DFT-PBE run on alpha-Ti2O3 finished: elastic constant C33 = 306 GPa, elastic constant C44 = 92.4 GPa, elastic constant C66 = 86.5 GPa